| Formula | Symmetry | Theory | Remark | net magnetization [Bohr magnetons per atom] |
|---|---|---|---|---|
| HfMo7S16 | #8 | r2SCAN+D4 | - | 0.00 |
| In31AsTe32S16 | Cm | HSEsol | - | 0.00 |
| wolframite-type magnesium molybdate | - | DFT (r2SCAN) | - | 0.00 |
| Th2Ni2Hg | #127 | DFT (r2SCAN) | - | 0.00 |
| ZrTe2 (zirconium ditelluride) | #164 | vdW-DF-cx | - | 0.00 |
| Ni3PtGe4 | #11 | DFT (r2SCAN) | - | 0.00 |
| Ni5Rh6 | #2 | r2SCAN+rVV10 | - | 0.73 |
| BiZr2NbO8 | #2 | r2SCAN+rVV10 | - | 0.00 |
| Al2SeO6 | #136 | r2SCAN+rVV10 | - | 0.00 |
| Bi3SbTe6 | R3m | r2SCAN+D4 | - | 0.00 |
| DyBiBr6 | #146 | r2SCAN+rVV10 | 4f moments left out | 0.00 |
| WC-type zirconium monotelluride | - | DFT (PBEsol) | - | 0.00 |
| pyrochlore-type lanthanum zirconate | - | r2SCAN+rVV10 | - | 0.00 |
| InB3O6 | #146 | DFT (r2SCAN) | - | 0.00 |
| RbSmS2 | #166 | r2SCAN+rVV10 | 4f moments left out | 0.00 |
| TaNb4W4 | #139 | DFT (r2SCAN) | - | 0.00 |